vdW-DF-C09 run on ordered FeNi2Mg0.5Hg0.5N in I4/mmm (remark: doubtful: it includes the strain energy of another functional's geometry) finished: alloy formation enthalpy from the P4/mmm parent compounds FeNi2HgN and FeNi2MgN = 5.099 meV atom⁻¹